r2SCANh gives ZnBe15Se8S8 (Fmm2) a magnetic moment of 0.00 μB/atom.
r2SCAN+rVV10 gives CoIn3 (P42/mnm) a magnetic moment of 0.00 μB/atom.
SCAN predicts that orthorhombic LaInO3 has a magnetic moment of 0.00 μB/atom.
r2SCANh predicts that Ag40PbSi7O32 (Cm) has a magnetic moment of 0.00 μB/atom.
HSE06 gives Sr6YCr(BO3)6 (R-3) (remark: the magnetic order is undecided) a magnetic moment of 0.09 μB/atom.
r2SCAN+U predicts that MgV3O7 (Pnma) (remark: the magnetic order is undecided) has a magnetic moment of 0.00 μB/atom.
r2SCAN predicts that NiSnSe (P213) has a magnetic moment of 0.00 μB/atom.
r2SCAN gives Sr10Bi4O3 (I4/mmm) a magnetic moment of 0.00 μB/atom.
r2SCAN+U+rVV10 gives CaMnO3 (Pnma) a magnetic moment of 0.00 μB/atom.
r2SCAN+rVV10 gives Pb6SiO8 (F-43m) a magnetic moment of 0.00 μB/atom.
r2SCANh predicts that Ca24Ti3SnO32 (Pm-3m) has a magnetic moment of 0.00 μB/atom.
r2SCAN gives Zr31NbGa16 (Fmm2) a magnetic moment of 0.00 μB/atom.
r2SCANh predicts that Cd7Be8SnO16 (I-4) has a magnetic moment of 0.00 μB/atom.
PBEsol predicts that CaZn11 (I41/amd) has a magnetic moment of 0.00 μB/atom.
r2SCAN gives Sc6TeSe3 (P21/m) (remark: the magnetic order is undecided) a magnetic moment of 0.08 μB/atom.
r2SCAN gives Ca3Pt3Ga (Cmcm) a magnetic moment of 0.00 μB/atom.
r2SCAN gives RhRuO4 (Cmmm) a magnetic moment of 0.00 μB/atom.
r2SCAN+rVV10 gives Sc4O5 (I4/m) a magnetic moment of 0.00 μB/atom.
r2SCAN predicts that CaSi7N10 (Pc) has a magnetic moment of 0.00 μB/atom.
r2SCAN+rVV10 gives BaLa2ZnO5 (I4/mcm) a magnetic moment of 0.00 μB/atom.
PBEsol predicts that Y2Hf2N3 (C2/m) has a magnetic moment of 0.00 μB/atom.
r2SCAN+rVV10 gives Ba2CuO4 (I4/mmm) a magnetic moment of 0.00 μB/atom.
HSE06 gives LaGeBO5 (P31) a magnetic moment of 0.00 μB/atom.
HSE06 gives Sr5Ga6O14 (Cmc21) a magnetic moment of 0.00 μB/atom.